DFT results

Calculations on Pt3SSe3Te2 [P3m1] with r2SCAN+D3(BJ) yield a formation energy per atom of -0.40 eV atom⁻¹.
With hybrid DFT (HSE06), we obtain for α-cristobalite SiO2 (under biaxial strain of +1% in the (001) plane) a calculated E_gap of 7.35 eV. In experiments on unstrained SiO2 (phase not stated), the band gap is 9.0 eV (300 K).
With PBEsol+DMFT, we obtain for MnFe2Co3 [P4/mmm, no. 123] (under biaxial strain of +2.4% in the (110) plane) a long-time d-shell moment in the paramagnet (maximum over sites) of 3.504 μ_B and a maximum instantaneous local moment of a d shell of 3.674 μ_B.
Calculations on LiAlSi [F-43m, no. 216] with DFT (LDA) yield a calculated E_gap of 0.00 eV.
With r2SCAN+D3(BJ), we obtain for CsTaOI3Br [P1] an effective mass of electrons of 2.18 m_0.
Calculations on Sr2CrTaO6 [I4/m, no. 87] with DFT-PBEsol (remark: not the ground state) yield an elastic constant C11 of 302.9 GPa, an elastic constant C12 of 113.2 GPa, an elastic constant C13 of 109.8 GPa, an elastic constant C33 of 356.3 GPa, an elastic constant C44 of -39.74 GPa and a max. atomic spin moment m_s of 2.383 μ_B.
Calculations on Hf2Al [P6_3/mmc, no. 194] with DFT (r2SCAN) yield a formation energy per atom of -0.31 eV atom⁻¹.
With LDA (VWN), we obtain for Au2CuAl [P4/mmm] an electronic density of states near the Fermi level (within about 0.2 eV) of 0.269 states/eV per atom and a Fermi-surface average of v_F of 11.00 10⁵ m/s.
With SCAN, we obtain for FeHCl6 [C2/m] (at 2 GPa) a total magnetic moment per atom of 0.00 μB/atom.
With PET-MAD-S 1.6 (machine-learned potential), we obtain for ordered SrMgPtSi1.5Ge0.5 [C2, no. 5] (remark: without LO-TO splitting) a highest phonon wavenumber at q = 0 (without LO–TO splitting) of 376 1/cm.
With PET-OMat-S (machine-learned potential), we obtain for Ti3NbIn2 [P4/mmm, no. 123] (at 10 gigapascals) a V/N of 17.4 Å³/atom.
Calculations on Nb3Ru6InGa2 [Immm] with optPBE-vdW yield a formation energy per atom of -0.39 eV atom⁻¹.
With ωB97X, we obtain for ordered CuGa0.5Al0.5Se2 [I-4, no. 82] (at the lattice parameters of Cu2GaAlS4) a calculated E_gap of 7.07 eV. In the lab, unstrained CuGa0.5Al0.5Se2 (alloy) shows a band gap of 2.21 eV (single crystal, 10 K, from A exciton series, wavelength-modulated reflectivity).
With MACE-MPA-0 (machine-learned potential), we obtain for Ca2NiPtGa [Imm2] (at 3 GPa) a V/N of 19.7 Å³/atom.
Calculations on MgHf2Sn [P4/mmm, no. 123] with PET-OMAD-S (machine-learned potential) yield a bulk modulus B_0 of 88 GPa.
With DFT-PBEsol, we obtain for Y2ScZn [P4mm] a bulk modulus B_0 of 53 GPa.